Calculated properties

## PtZn$_{2}$Al$_{6}$ (Immm, orthorhombic)
r²SCAN results
E$_{form}$: -0.35 eV/atom

## La2FeZnC (P4/mmm)
r²SCAN results
cell volume per atom: 21.6 Å³/atom